Calculated properties

DFT (HSE06) predicts that ScV₂O₆ [No. 8] (start: HSE06) has a HSE06 generalized Kohn–Sham gap underlying the G₀W₀ calculation of 1.99 eV.